Simulation summary

At the r2SCAN+rVV10 level, non-crystalline C-Si (50 at.% Si, balance C, 2.487 g/cc) (remark: a learned potential made the glass) shows a Young's modulus of 215.797 GPa, a mean bond length of 1.937 Å, a formation energy of 0.265 eV/atom and a pressure of -12.229 GPa.